First-principles data

YF3(010), ligand transfer F* + AlCl(CH3)2 → CH3* + AlFCl(CH3), which hands CH3 to a top Y atom (originally bonded to 8 F), 1.66 nm^2 surface supercell by r²SCAN+rVV10 → C-Y separation at the saddle point (bond formed in the reaction) 2.42 Å, Al-F separation at the saddle point (bond formed in the reaction) 1.78 Å, interatomic Al-C distance in the activated complex (bond cleaved by the reaction) 2.87 Å, interatomic F-Y distance in the activated complex (bond cleaved by the reaction) 3.45 Å, lower bound on the imaginary frequency of the first-order saddle point 84 cm-1